Computed values

Crystal; Space group; Functional; Energy of mixing from ScGaAl2N4 and ScGaY2N4 in the Pm structure [meV/atom]
AlYGaScN4; Pm; DFT (LDA); 10.80